Calculated properties

α-Ti, diffusion of Ti-site Mg via Ti vacancies, path: the lowest for long-range travel within one plane by PBEsol (remark: a rival form or path lies close; this method missed its lab check) => ΔV_m (> 0 if the migration barrier rises under compression) -1.9 Å³, slope of migration energy vs. tensile biaxial strain in the (001) plane 27 meV/%, minimum strain derivative of the migration barrier over orientations, uniaxial stress along [100] (tensile strain positive) -35 meV/%, highest change in migration barrier per unit tensile strain over all orientations, uniaxial stress along [100] 79 meV/%
a-InGaZnO4 obtained at a quenching rate of 270 K ps⁻¹, O atom (neighbours Ga at 1.88 Å (which has 4 O), Ga at 1.97 Å (5 O), In at 2.24 Å (5 O), In at 2.55 Å (6 O)), defect-free, quenched sample 3, 1 eV broadening, energy scale calibrated to ZnO's measured peak by LAK with a full core hole on r²SCAN geometries (remark: not checked against measurements; a learned potential made the glass) => O K-edge absorption intensity at the top of peak 1 of 2 (as a cross section) 1.16 Mb, O K-edge absorption cross section at the 2nd of 2 peaks 0.37 Mb
HfO2 (polar orthorhombic Pca2₁) doped with Sr on 3.12% of the cation sublattice and charge-balanced by vacancies on 1.56% of O sites, (001) film at 0% biaxial strain, one quasi-random Hf31SrO63 cell, lowest unconstrained path found for polarization reversal in 32 formula units by HSE06 on r²SCAN+rVV10 geometries (remark: not checked against measurements) => switching barrier E_b 38.4 meV per formula unit
MoF6 adsorbed on the clean β-Mo2N(001) surface, coverage 0.69 per nm², intact by vdW-DF2 (remark: the same calculation in r2SCAN+rVV10 missed its lab check; partly dissociated, with a bond stretched by over 18%; the surface is metastable, as it has a lower form) => binding energy to the surface (negative if bound) -3.63 eV
surface dissociation step CoH(PF3)* + * → Co(PF3)* + H* on Al/Co-terminated CoAl(110) by optB88-vdW//rev-vdW-DF2 (remark: this method puts whole depositions too far uphill; a ligand is bound by another atom than usual; the program warned about an electronic state) => ΔE of reaction with adsorbates at infinite separation -0.08 eV
S at the Σ9 (221)[1-10] symmetric tilt grain boundary in bcc Mo, substituting for Mo, 1.12 solute atoms per nm² by r2SCAN => minimum S-Mo distance 2.36 Å, QTAIM (Bader) atomic charge of the S solute -1.21 e, Δδ_n (normal expansion, relative to clean GB) -0.06 Å
Si(100)-(2×1):H with one H per dimer atom versus amorphous SiO2 with 4.1 OH nm⁻², initial uptake of PH3 with no inhibitor, precursor at 10 Pa by transition-state theory on optB88-vdW//r²SCAN+rVV10 (no better than guessing on published processes) (remark: r2SCAN+rVV10 missed its lab check on sticking probabilities; first steps on ideal surfaces, not a film's selectivity; one patch of a glass that a learned potential made; the limits are for a further step that takes 1 s or no time; the slab has a lower form; this approach missed its lab check on selectivity) => lower limit of the log10 uptake rate ratio (H-terminated Si/SiO2) at 400 °C 4.1, lower limit of the log10 uptake rate ratio (H-terminated Si/SiO2) at 500 °C 2.1, lower limit of the log10 uptake rate ratio (H-terminated Si/SiO2) at 600 °C 0.5, log10 uptake rate ratio (H-terminated Si/SiO2, 400 °C, upper bound) 8.0, log10 uptake rate ratio (H-terminated Si/SiO2, 500 °C, upper bound) 7.5, log10 uptake rate ratio (H-terminated Si/SiO2, 600 °C, upper bound) 6.7
two-atom system of uncharged As and Sr in free space, lowest electronic state found, relative to the separate atoms by scalar-relativistic PBE0 (remark: not checked against measurements) => interaction energy at a separation of 0.7 Å 620.7 eV, interaction energy at a separation of 0.8 Å 375.3 eV, interaction energy at a separation of 0.9 Å 240.3 eV, interaction energy at a separation of 1 Å 159.1 eV, interaction energy at a separation of 1.1 Å 106.8 eV, interaction energy at a separation of 1.2 Å 71.64 eV